C-doped InSb (F-43m, 4.5×10²⁰ cm⁻³, 3.12% of Sb sites substituted), periodic array of neutral dopants, at the undoped r2SCAN+rVV10 lattice, no spin-orbit coupling
functional: LAK on r2SCAN geometries
remark: not checked against measurements
impurity potential seen by holes 0.25 eV from E$_{V}$ at a crystal momentum transfer of 0.48 Å⁻¹ (rms matrix element × V$_{cell}$): 90 eV Å³

BAs (F-43m) with a substitutional germanium concentration of 2.3×10²¹ cm⁻³ (6.25% of the arsenic sublattice), periodic array of neutral dopants, at the undoped r2SCAN lattice, no spin-orbit coupling
functional: LAK on r2SCAN geometries
remark: not checked against measurements
impurity potential seen by holes 0.52 eV from E$_{V}$ at a crystal momentum transfer of 0.93 Å⁻¹ (rms matrix element × V$_{cell}$): 78 eV Å³

InSb (F-43m) with Zn on 6.25% of the In sites (9.0×10²⁰ cm⁻³), periodic array of neutral dopants, at the undoped r2SCAN+rVV10 lattice, no spin-orbit coupling
functional: LAK on r2SCAN geometries
remark: not checked against measurements
impurity potential seen by holes 0.27 eV from E$_{V}$ at a crystal momentum transfer of 0.68 Å⁻¹ (rms matrix element × V$_{cell}$): 41 eV Å³

Ca-doped InAs (F-43m, 5.6×10²⁰ cm⁻³, 3.12% of In sites substituted), periodic array of neutral dopants, at the undoped r2SCAN+rVV10 lattice, no spin-orbit coupling
functional: r2SCAN
remark: not checked against measurements
impurity potential seen by holes 0.24 eV from E$_{V}$ at a crystal momentum transfer of 0.52 Å⁻¹ (rms matrix element × V$_{cell}$): 41 eV Å³